gas-phase reaction SiH3(NiPr2) → SiH3(NHiPr) + propene by PBE0-D3(BJ) → absolute wavenumber of the transition state's imaginary normal mode 1250 cm-1, C-H distance of the breaking bond at the TS 1.666 angstrom, N-C distance of the breaking bond at the TS 1.687 angstrom, N-H distance of the forming bond at the TS 1.152 angstrom
gas-phase reaction SeEt2 + HF → SeEtF + C2H6 by PBE0-D3(BJ) → absolute wavenumber of the transition state's imaginary normal mode 1521 cm-1, F-H distance of the breaking bond at the TS 1.210 angstrom, Se-C distance of the breaking bond at the TS 2.470 angstrom, C-H distance of the forming bond at the TS 1.338 angstrom, Se-F distance of the forming bond at the TS 2.216 angstrom
the gas-phase reaction PMe3 + NH3 → PMe2(NH2) + CH4 by PBE0-D3(BJ) → absolute wavenumber of the transition state's imaginary normal mode 462 cm-1, N-H distance of the breaking bond at the TS 1.060 angstrom, P-C distance of the breaking bond at the TS 2.398 angstrom, C-H distance of the forming bond at the TS 1.820 angstrom, P-N distance of the forming bond at the TS 1.890 angstrom
the gas-phase reaction V(OiPr)4 → VH(OiPr)3 + Me2CO by PBE0-D3(BJ) → absolute wavenumber of the transition state's imaginary normal mode 90 cm-1, C-H distance of the breaking bond at the TS 2.215 angstrom, V-O distance of the breaking bond at the TS 2.271 angstrom, V-H distance of the forming bond at the TS 1.678 angstrom
gas-phase reaction PH2(OH) → PH + H2O by PBE0-D3(BJ) → absolute wavenumber of the transition state's imaginary normal mode 1409 cm-1, P-H distance of the breaking bond at the TS 1.623 angstrom, P-O distance of the breaking bond at the TS 1.949 angstrom, O-H distance of the forming bond at the TS 1.179 angstrom
the gas-phase reaction SiPh(OMe)3 + NH3 → Si(NH2)(OMe)3 + C6H6 by PBE0-D3(BJ) → absolute wavenumber of the transition state's imaginary normal mode 1300 cm-1, N-H distance of the breaking bond at the TS 1.215 angstrom, Si-C distance of the breaking bond at the TS 2.343 angstrom, C-H distance of the forming bond at the TS 1.468 angstrom, Si-N distance of the forming bond at the TS 1.848 angstrom
gas-phase reaction BBr3 + HF → BFBr2 + HBr by PBE0-D3(BJ) → absolute wavenumber of the transition state's imaginary normal mode 876 cm-1, F-H distance of the breaking bond at the TS 1.160 angstrom, B-Br distance of the breaking bond at the TS 2.195 angstrom, Br-H distance of the forming bond at the TS 1.695 angstrom, B-F distance of the forming bond at the TS 1.526 angstrom
gas-phase reaction AlH2I → AlI + H2 by PBE0-D3(BJ) → modulus of the imaginary harmonic frequency of the transition structure 1326 cm-1, shortest Al-H distance in the transition state (breaking bond) 1.584 Å, longest Al-H distance in the transition state (breaking bond) 1.811 Å, H···H distance in the TS, forming bond 1.414 angstrom
the gas-phase reaction NiCp2 + NH3 → NiCp(NH2) + CpH by PBE0-D3(BJ) → absolute wavenumber of the transition state's imaginary normal mode 484 cm-1, N-H distance of the breaking bond at the TS 1.617 angstrom, Ni-C distance of the breaking bond at the TS 3.295 angstrom, C-H distance of the forming bond at the TS 1.214 angstrom, Ni-N distance of the forming bond at the TS 1.901 angstrom
the gas-phase reaction Ge(NEt2)4 → GeH(NEt2)3 + EtN=CHMe by PBE0-D3(BJ) → absolute wavenumber of the transition state's imaginary normal mode 721 cm-1, C-H distance of the breaking bond at the TS 1.863 angstrom, Ge-N distance of the breaking bond at the TS 2.059 angstrom, Ge-H distance of the forming bond at the TS 1.803 angstrom
gas-phase reaction AsH2(vinyl) → AsH + C2H4 by PBE0-D3(BJ) → absolute wavenumber of the transition state's imaginary normal mode 986 cm-1, As-H distance of the breaking bond at the TS 1.886 angstrom, As-C distance of the breaking bond at the TS 2.023 angstrom, C-H distance of the forming bond at the TS 1.177 angstrom
gas-phase reaction SiMe3(OEt) → SiMe3(OH) + C2H4 by PBE0-D3(BJ) → absolute wavenumber of the transition state's imaginary normal mode 1956 cm-1, C-H distance of the breaking bond at the TS 1.374 angstrom, O-C distance of the breaking bond at the TS 1.912 angstrom, O-H distance of the forming bond at the TS 1.285 angstrom
gas-phase reaction Te(tBu)2 + H2O → Te(tBu)(OH) + isobutane by PBE0-D3(BJ) → absolute wavenumber of the transition state's imaginary normal mode 1522 cm-1, O-H distance of the breaking bond at the TS 1.162 angstrom, Te-C distance of the breaking bond at the TS 2.728 angstrom, C-H distance of the forming bond at the TS 1.492 angstrom, Te-O distance of the forming bond at the TS 2.236 angstrom
the gas-phase reaction Al(N(CH3)2)2(hfac) → AlH(N(CH3)2)(hfac) + CH3NCH2, hfac: hexafluoroacetylacetonate by PBE0-D3(BJ) → modulus of the imaginary harmonic frequency of the transition structure 436 cm-1, length of the breaking C-H bond in the transition state 1.739 angstrom, length of the breaking Al-N bond in the transition state 2.052 angstrom, length of the forming Al-H bond in the transition state 1.712 angstrom
gas-phase reaction BH2(OiPr) → BH3 + Me2CO by PBE0-D3(BJ) → absolute wavenumber of the transition state's imaginary normal mode 219 cm-1, C-H distance of the breaking bond at the TS 2.217 angstrom, B-O distance of the breaking bond at the TS 1.732 angstrom, B-H distance of the forming bond at the TS 1.223 angstrom
gas-phase reaction SiH3(NHEt) → SiH3(NH2) + C2H4 by PBE0-D3(BJ) → absolute wavenumber of the transition state's imaginary normal mode 1075 cm-1, C-H distance of the breaking bond at the TS 1.751 angstrom, N-C distance of the breaking bond at the TS 1.607 angstrom, N-H distance of the forming bond at the TS 1.133 angstrom
gas-phase reaction Sb(OiPr)3 → SbH(OiPr)2 + Me2CO by PBE0-D3(BJ) → absolute wavenumber of the transition state's imaginary normal mode 506 cm-1, C-H distance of the breaking bond at the TS 1.449 angstrom, Sb-O distance of the breaking bond at the TS 2.347 angstrom, Sb-H distance of the forming bond at the TS 1.882 angstrom
gas-phase reaction In(NEt2)3 + H2O → In(NEt2)2(OH) + HNEt2 by PBE0-D3(BJ) → absolute wavenumber of the transition state's imaginary normal mode 565 cm-1, O-H distance of the breaking bond at the TS 1.122 angstrom, In-N distance of the breaking bond at the TS 2.171 angstrom, N-H distance of the forming bond at the TS 1.429 angstrom, In-O distance of the forming bond at the TS 2.282 angstrom
gas-phase reaction SiMe3(iPr) → SiHMe3 + propene by PBE0-D3(BJ) → absolute wavenumber of the transition state's imaginary normal mode 741 cm-1, C-H distance of the breaking bond at the TS 1.645 angstrom, Si-C distance of the breaking bond at the TS 2.320 angstrom, Si-H distance of the forming bond at the TS 1.640 angstrom
gas-phase reaction WO2Cl2 + H2 → WO2HCl + HCl by PBE0-D3(BJ) → absolute wavenumber of the transition state's imaginary normal mode 358 cm-1, H-H distance of the breaking bond at the TS 1.180 angstrom, W-Cl distance of the breaking bond at the TS 2.681 angstrom, Cl-H distance of the forming bond at the TS 1.423 angstrom, W-H distance of the forming bond at the TS 1.796 angstrom
the gas-phase reaction SiH2Cl2 + H2O → SiHCl2(OH) + H2 by PBE0-D3(BJ) → absolute wavenumber of the transition state's imaginary normal mode 1313 cm-1, O-H distance of the breaking bond at the TS 1.125 angstrom, Si-H distance of the breaking bond at the TS 1.700 angstrom, length of the incipient H-H bond at the saddle point 1.149 angstrom, Si-O distance of the forming bond at the TS 1.808 angstrom
gas-phase reaction TiF4 + NH3 → TiF3(NH2) + HF by PBE0-D3(BJ) → absolute wavenumber of the transition state's imaginary normal mode 78 cm-1, N-H distance of the breaking bond at the TS 1.561 angstrom, Ti-F distance of the breaking bond at the TS 2.355 angstrom, F-H distance of the forming bond at the TS 0.994 angstrom, Ti-N distance of the forming bond at the TS 1.958 angstrom
gas-phase reaction Sn(iPr)(NMe2)3 + HF → SnF(NMe2)3 + C3H8 by PBE0-D3(BJ) → absolute wavenumber of the transition state's imaginary normal mode 1043 cm-1, F-H distance of the breaking bond at the TS 1.170 angstrom, Sn-C distance of the breaking bond at the TS 2.452 angstrom, C-H distance of the forming bond at the TS 1.390 angstrom, Sn-F distance of the forming bond at the TS 2.386 angstrom
the gas-phase reaction Y(MeCp)3 + H2O → Y(MeCp)2(OH) + MeCpH by PBE0-D3(BJ) → absolute wavenumber of the transition state's imaginary normal mode 1039 cm-1, O-H distance of the breaking bond at the TS 1.334 angstrom, Y-C distance of the breaking bond at the TS 3.590 angstrom, C-H distance of the forming bond at the TS 1.324 angstrom, Y-O distance of the forming bond at the TS 2.211 angstrom